DFT results

single gas-phase pair of neutral Hf and Pt atoms, vs. E<sub>cm</sub>, classical scattering on the repulsive part of V(r), lowest state found by scalar-relativistic CCSD(T) (remark: not checked against measurements) => momentum-transfer cross section at 100 eV 5.16 Å², momentum-transfer cross section at 300 eV 3.53 Å²